Within RPBE on rescaled r2SCAN geometries, a suspended (110)-oriented film, 0.21 nm in thickness, of AuAl2 in Fm-3m, cubic (number of atomic layers N = 1) is found to have a N(EF) of 0.957 states/(eV atom).

Within ωB97M-V/SMD//B3LYP-D4, Si–O bond cleavage in SiF3-OSi(OH)F2 (a cluster model of SiO2) by HF2⁻ in aqueous solution (1 M etchant, 3 more waters treated explicitly, associative channel, distinct from the lowest-lying path found) (remark: this method missed its lab check; rough, as a constrained structure stands in for a saddle) is found to have an effective activation Gibbs energy at 25 °C (maximum rise above the lowest preceding minimum, reactants included) of 35.2 kJ/mol.

Within HSE06 on r2SCAN geometries, an In atom (bonded to 6 O; 3.84 Å from the defect) at interstitial H (charge -1; as a hydroxyl; nearest metals In at 2.6 Å, In at 2.7 Å, In at 2.8 Å, In at 3.5 Å and In at 3.6 Å) in In2O3 (amorphous) (remark: such values missed their lab check, which had only other elements; a learned potential made the glass; the structure isn't a minimum in HSE06; it may ionize in a larger cell; metals trap two of the electrons, and in HSE06 such forms are almost never as stable as charge +1; includes a lasting rearrangement of the glass) is found to have a ¹¹⁵In nuclear quadrupole coupling constant (C_Q) of -154 MHz.

V_Si near the Al2O3/4H-SiC(0001) interface (interface 1: Al2O3 on the (0001) Si-polar face of 4H-SiC, site 3.3 Å into the 4H-SiC, 4 C neighbours) was studied in HSE06 (remark: one site in one model; shallow levels aren't counted; the defect moves or rebonds away from this site), where its most stable defect charge state at the valence-band edge of 4H-SiC equals 2 e and its defect charge state with the Fermi level at the conduction band edge of 4H-SiC equals -3 e.

A vacancy of B next to interstitial H in BN in F-43m (charge 0, spin 1, about C3v symmetry) was studied in DD-PBE0 on HSE06 geometries (remark: such values missed their lab check; not corrected for spin contamination), where its spin-spin contribution to the zero-field splitting D equals 3673 MHz and its absolute value of the rhombic ZFS parameter E (spin-spin part) equals 0.00 MHz.

Within HSE06 ΔSCF, a Hf atom (bonded to 5 O at 1.94 to 2.12 Å; 3.2 Å from the defect's centre; 1.4 Å into the amorphous HfO2 from the interface) at an O vacancy with added 2 H (charge +4; 0.3 Å into the amorphous HfO2 from the interface) in a stack of a-HfO2/a-SiO2 stack (remark: atoms' shifts narrowly missed their lab check; one small model of the interface; includes a wider rearrangement of the stack; an unsure alignment; the passivant doesn't stay bonded at the defect; the frozen core made Hf's shifts 21% too large in test molecules) is found to have a ΔEB(Hf 4f) referenced to the average line position inside the a-HfO2 layer without the defect of 1.27 eV.

Within G0W0@ωB97X-D3(BJ)//ωB97X-D3(BJ), gaseous Zr(MeCp)2Me(OMe) (name: methoxo(methyl)bis(methylcyclopentadienyl)zirconium) (remark: not checked against measurements) is found to have a BE of occupied level 19 (levels counted from the highest, degeneracies grouped) of 18.0 eV, a BE of occupied level 20 (levels counted from the highest, degeneracies grouped) of 20.4 eV, a BE of occupied level 21 (levels counted from the highest, degeneracies grouped) of 21.3 eV, a BE of occupied level 22 (levels counted from the highest, degeneracies grouped) of 21.3 eV, a BE of occupied level 23 (levels counted from the highest, degeneracies grouped) of 22.3 eV and a BE of occupied level 24 (levels counted from the highest, degeneracies grouped) of 23.7 eV.

Within PBEsol, the band of the antisymmetric Mo-N stretch of N bonded to C and three Mo (the lower in wavenumber of 2 such; one mode per cell) at the reacting site after the step NMe2* → NMe* + CH3* (earlier: NMe2 is adsorbed alone) on Mo(110) (clean) (supercell cross-section 1.1 nm²) (remark: not checked against measurements; the product may have lower forms) is found to have a surface-normal component of the infrared intensity per cell of 0.1 km/mol.

Within r2SCAN, a nearest-neighbor C_O–Ti_Zr pair in monoclinic ZrO2 in P2_1/c, monoclinic (ground-state structure at each charge state q) (remark: its two charges lie on unlike sites or axes; not checked against measurements) is found to have a (4+/2+) CTL above the VBM of 1.71 eV, a pressure dependence of the (+4/+2) level above EV, d(ET − EV)/dP of -29 meV/GPa and a pressure coefficient of EC − ε(+4/+2) of 29 meV/GPa.

Within r2SCAN molecular dynamics, the recoil ejection of Ru from the surface of initially bare Ru(0001), then modified (added O: 5.3 per nm²) (kick along the outward normal to the Ru atom, which has 9 Ru-Ru and 2 Ru-O bonds to the surface and lies 1.21 Å below the highest atom, 0.76 nm² cell at 0 K, one trajectory after a recoil of 11.19 eV) is found to have a sphere-integrated magnetic moment on the Ru after 111.2 fs of 2.88 Bohr magnetons, a sphere-integrated magnetic moment on the Ru after 144.2 fs of 3.34 Bohr magnetons and a sphere-integrated magnetic moment on the Ru after 186.2 fs of 3.43 Bohr magnetons.

Within TASK, F-decorated O vacancy near the interface of amorphous La2O3 on amorphous SiO2 (1.8 Å deep in a-La2O3, measured from interface 1) (remark: one site in one model; the glass itself may hold the carrier; includes a wider rearrangement of the stack; involves a charge at which the stack's own anions bond to each other; an unsure charge correction; the same calculation in HSE06 missed its lab check) is found to have a +3/+1 CTL referenced to the VBM of amorphous La2O3 of 0.77 eV.

Mg substituting for Si at the coincidence interface of Si-terminated CoSi2(111) with two sheets of graphene (one solute atom per 1.10 nm², matched at 3:7 surface cells, rotated by 10.9°, graphene strained by 0.1% and 0.1%) was studied in r2SCAN+rVV10 (remark: not checked against measurements; an idealized interface, with no sites tried inside the graphene), where its free surface segregation energy, bulk CoSi2 substitutional site → CoSi2 fracture surface (negative when surface-bound) equals -1.11 eV.

Within DD-PBE0 on HSE06 geometries, Mg on Si's site next to interstitial Na in alpha-quartz SiO2 in P3221 (charge 0, spin 1/2, about C1 symmetry, nucleus: Si with 4 O at 1.60 to 1.62 Å, 3.47 Å from the atom with the most spin) (remark: the isotropic part lacks core polarization) is found to have a ²⁹Si Fermi contact term of 17.5 MHz and a ²⁹Si anisotropic hyperfine parameter b (with A∥ = a + 2b) of -0.99 MHz.

Within RPBE + harmonic transition-state theory on rescaled r2SCAN geometries and vibrations, interstitial Br (Br_i) diffusion in RhSi in Pnma, orthorhombic (parallel to [010], the direction of highest diffusivity, in Br2 gas at 1 bar, treated as a dilute solid solution with no compound phases, at equilibrium Br replaces one Si and pushes it off its site) (remark: not checked against measurements; the lowest interstitial has a host atom off its site, which may take a high barrier to reach; the small cell strains the interstitial, raising its energy; the small cell strains the saddle, raising its energy; a lower path may have been missed) is found to have a log10 permeability in atoms/(m·s) at 100 °C of -84.9, a log10 permeability in atoms/(m·s) at 400 °C of -39.3 and a log10 permeability in atoms/(m·s) at 800 °C of -18.1.

Within HSE06, Tc_Si in zinc-blende Si0.5Ge0.5 in F-43m, cubic (an ordered alloy, charge 0, spin 1/2, about D2d symmetry, nucleus: Tc with 4 Ge at 2.42 to 2.43 Å, part of the defect and with the most spin) is found to have a net spin within the atom's Voronoi cell of 1.082 electrons, a local s-channel spin population (PAW-sphere projection) of 0.007 electrons, a l = 1 component of the spin population in the atom's PAW sphere of -0.004 electrons and a d-projected spin magnetization within the atom's PAW sphere of 0.891 electrons.

Within r2SCAN, an O atom (bonded to 1 Ga and 2 Zn; 3.48 Å from the defect) at an O vacancy (charge 0; the missing O was bonded to 2 Ga and 2 Zn; nearest metals Ga at 1.5 Å, Zn at 1.6 Å, Zn at 2.3 Å, Ga at 2.7 Å and Ga at 3.5 Å) in amorphous phase of In-Ga-Zn-O with 1:3:6 cation stoichiometry (remark: not checked against measurements; a learned potential made the glass; with the core hole its sign may differ) is found to have an O 1s binding energy shift in the initial-state approximation, relative to the O mean in the pristine film of -0.16 eV and an O 1s binding energy shift in the initial-state approximation, relative to the same atom without the defect of 0.23 eV.

Within binary-encounter-Bethe (BEB) theory on G0W0 levels//ωB97X-D3(BJ), gaseous MnCp2 (name: bis(cyclopentadienyl)manganese) (remark: not checked against measurements; a ground state's spin is unsure) is found to have a total electron ionization cross section at 50 eV of 27.8 Å², a total electron ionization cross section at 70 eV of 29.3 Å², a total electron ionization cross section at 100 eV of 28.6 Å², a total electron ionization cross section at 200 eV of 22.9 Å², a total electron ionization cross section at 500 eV of 13.7 Å² and a total electron ionization cross section at 1000 eV of 8.39 Å².

Within r2SCAN+rVV10, an O atom (bonded to O, and to Ge of the surface; one of 2 alike) of intact adsorbed O3 on p(2×2) asymmetric-dimer reconstruction of clean Ge(100) (adsorbed at an areal density of 0.78/nm²) (remark: at best metastable, as a reacted form is lower) is found to have a length of the O–O bond of 1.45 Å, a d(O–Ge_surf) of 1.86 Å and a vertical offset Δz from the highest non-H atom of the pre-adsorption surface of 1.3 Å.

Within HSE06, a nearest-neighbor Ti_Mg–V_Mg pair in MgO (charge -2, spin 1, about C2v symmetry, nucleus: O with 5 Mg at 1.98 to 2.05 Å, 3.65 Å from the atom with the most spin, mean of 2 alike) is found to have an isotropic ¹⁷O hyperfine constant A_iso of -0.05 MHz, an anisotropic ¹⁷O hyperfine coupling constant b (A∥ = a + 2b) of -0.23 MHz, a ¹⁷O quadrupole coupling constant of 1.49 MHz, an EFG asymmetry (Vxx − Vyy)/Vzz of 0.00 and a net spin within the atom's Voronoi cell of 0.001 electrons.

Within r2SCAN, an H atom (neighbours Zn at 1.61 Å (which has 3 O), In at 1.85 Å (5 O); nearest O at 2.39 and 2.66 Å) at interstitial H (charge -1; as H on metal; nearest metals Zn at 1.6 Å, In at 1.9 Å, In at 3.1 Å, In at 3.3 Å and Zn at 3.5 Å) in amorphous phase of In-Ga-Zn-O with 2:1:3 cation stoichiometry (remark: such values missed their lab check, which had only other elements; a learned potential made the glass; usually not the lowest form at this charge) is found to have a ²H quadrupole coupling constant C_Q of 0.089 MHz and an electric-field-gradient (EFG) asymmetry η of 0.10.

Sc-doped polar orthorhombic HfO2 (Pca2₁) with Sc on 6.25% of cation sites and charge-compensating vacancies on 1.56% of O sites ((111) epitaxial film, biaxial strain of +3%, alloy modelled by one Hf30Sc2O63 SQS, spatially uniform switching where the spacer layers turn polar and the polar layers turn into spacers) was studied in PBEsol (remark: the same calculation in r2SCAN+rVV10 missed its lab check; real films switch at far lower fields), where its intrinsic coercive field for forward switching, from the steepest slope of the energy path equals 12.1 MV/cm and its intrinsic coercive field from the maximum slope of the switching path, backward equals 12.1 MV/cm.

Pt on Hf's site in 1T-HfS2 in P-3m1 (with the pure elements as reservoirs) was studied in HSE06 (remark: a hybrid suits this metal reservoir poorly; not checked against measurements), where its defect formation energy at mid-gap equals 4.61 eV, its preferred defect charge q with the electron chemical potential at mid-gap equals 0.00 e, its formation energy (charge 0, Fermi level at VBM) equals 4.61 eV and its formation energy (charge -1, Fermi level at VBM) equals 6.36 eV.

Within harmonic transition-state theory on RPBE//rev-vdW-DF2, HCOOH* dissociation to COOH* + H* at the (0001) surface of cobalt (remark: the barrier may be far too high, as the path may not begin at the reactant's lowest pose; the saddle is mainly another motion than the bond's breaking) is found to have a base-10 logarithm of the forward reaction rate constant in s⁻¹ at 200 °C of 4.8, a base-10 logarithm of the forward reaction rate constant in s⁻¹ at 300 °C of 6.0, a base-10 logarithm of the forward reaction rate constant in s⁻¹ at 400 °C of 6.8, a lg(k_rev/s⁻¹) at 300 °C, site-normalised, unit coverages of 4.7 and a log10 of the reaction probability per gas-surface collision at 300 °C of -10.3.

Within r2SCAN-D4//ωB97X-D3(BJ), the gas-phase protolysis Rh(EtCp)(chd) + CH3OH → Rh(CH3O)(chd) + EtCpH (EtCpH: 1-ethylcyclopentadiene, chd: 1,3-cyclohexadiene) (remark: the same calculation in ωB97M-V missed its lab check on activation energies; the saddle lies below the separated products) is found to have a singlet TS enthalpy relative to isolated reactants (T = 298 K) of 101.7 kJ/mol.

the Si–N bond-breaking reaction between OH⁻ and a cluster mimicking silicon nitride (SiF3-NHSiH3) under aqueous conditions (no further explicit waters, etchant at 1 mol/L, associative path) was studied in B3LYP-D4/C-PCM (remark: this method missed its lab check; with so few waters the barrier may be far off; ωB97M-V's Si-N barriers are far below those from measured etch rates), where its Gibbs free energy increase at 25 °C between the two points that define the ωB97M-V barrier equals 117.8 kJ/mol.

Within rev-vdW-DF2//r2SCAN+rVV10, the reaction Mg(acnac)* + F* → Mg vacancy + MgF(acnac)(g) (acnac = 4-iminopent-2-en-2-olate) at a top Mg atom (originally bonded to 5 F) on MgF2(110) (1.58 nm² cell) (remark: not checked against measurements) is found to have an etch product desorption energy of 4.92 eV.

Within PBEsol on HSE06 geometries, a nearest-neighbor Mg_Al–Y_Al pair in alpha-Al2O3 in R-3c, rhombohedral (+1 charge state, S = 1, near-C1 symmetry) is found to have a spin population summed over all Al atoms of -0.02 electrons, a spin population summed over all Mg atoms of 0.00 electrons, a spin population summed over all O atoms of 2.00 electrons and a spin population summed over all Y atoms of 0.02 electrons.

Within RPBE, GB diffusion of Mg in the Σ5 (210)[001] symmetric tilt GB of fcc Rh (remark: the same calculation in r2SCAN missed its lab check) is found to have a substitutional magnesium energy relative to the most stable magnesium state there of 0.00 eV, an energy of the Mg–vacancy complex on Rh sites above the most stable Mg configuration there of 0.51 eV and a relative energy of the Mg interstitial or interstitialcy, referenced to the most stable Mg state there of 0.99 eV.

the aqueous cleavage of the Si-O bond of Si(OH)3-OC2H5 (a cluster model of deposited SiO2) by water (helped by H3PO4) (3 added explicit waters, c(etchant) = 1 mol/L, along the associative path) was studied in ωB97M-V/SMD//B3LYP-D4 (remark: this method missed its lab check; in ωB97M-V/SMD it lies below a neighboring minimum, so is no barrier from that side), where its G_rel of the Si–O bond-forming, H-transfer transition state TS1 (25 °C, zero at separated reactants) equals 59.4 kJ/mol and its Gibbs free energy of TS3 (Si-O bond cleavage) relative to the separated reactants at 25 °C equals 63.0 kJ/mol.

Within r2SCAN, an In atom (neighbours O at 2.09, 2.09, 2.10, 2.12 and 2.27 Å; nearest metal Zn at 3.25 Å; 4.39 Å from the defect) at an O vacancy holding one H (charge 0; as H on metal; the missing O was bonded to 1 In, 2 Ga and 1 Zn; nearest metals Ga at 1.9 Å, Zn at 2.1 Å, Ga at 2.5 Å, In at 2.7 Å and Ga at 3.3 Å) in amorphous phase of In-Ga-Zn-O with 2:3:1 cation stoichiometry (remark: not checked against measurements; a learned potential made the glass; it may ionize in a larger cell; this method's Ga and In couplings were 30 to 70% too small in two measured radicals; the isotropic part lacks core polarization; this form is never the stable one in HSE06) is found to have an A_iso(¹¹⁵In) of 363 MHz, a weakest principal hyperfine coupling to the indium-115 nucleus of 359 MHz, a ¹¹⁵In HFCC (intermediate-magnitude principal component) of 359 MHz and a ¹¹⁵In hyperfine interaction along the principal axis of strongest coupling of 370 MHz.

Within HISS, a nearest-neighbor Ga_Hf–V_O pair in ordered Hf0.5Zr0.5O2 in Pc, monoclinic (O site, CN = 2 Hf + 1 Zr, ⟨d⟩ = 2.11 Å, M = 0 μB (q = +1) and 1 μB (q = 0), metastable geometry for q = +1) (remark: one charge is never the lowest (negative U)) is found to have a total mass-weighted distortion ΔQ (+1/0) of 3.98 amu^½ Å and a largest shift in atomic position between the relaxed +1 and 0 charge states of 0.32 Å.

CCHCHCHCHC* dissociation to CCHCHCHCC* + H* at the (100) surface of iridium was studied in r2SCAN+rVV10//rev-vdW-DF2 (remark: the same calculation in rev-vdW-DF2 missed its lab check), where its ETS − EIS, with the adsorbed reactant as initial state equals 0.42 eV.